compound & case & theory & remark & ionisation potential from the bulk valence band maximum averaged over the two faces [eV] \\
\hline
Pbcn HfO$_{2}$ (101) slab in vacuum (8 cation layers) & hkl in the 4.9 × 5.7 × 5.2 Å cell setting, 2 H$_{2}$O/41 Å² adsorbed on each face & r2SCAN+rVV10 & the same calculation in HSE06 missed its lab check; sensitive to the arrangement of H; the k-mesh can miss a band edge & 7.11 \\